r2SCAN+rVV10 run on C7H6N4Se [No. 2] (remark: doubtful) finished: electron effective mass m* = 4.56 m_e
LDA run on MgIn2Se2Te2 [C2] finished: electron effective mass m* = 0.13 m_e
GGA-PBEsol run on Mg2YSbO6 [No. 146] finished: electron effective mass m* = 0.43 m_e
GGA-PBEsol run on In5GaAlN7 [No. 160], uniaxial [0001] strain of -1% finished: electron effective mass m* = 0.11 m_e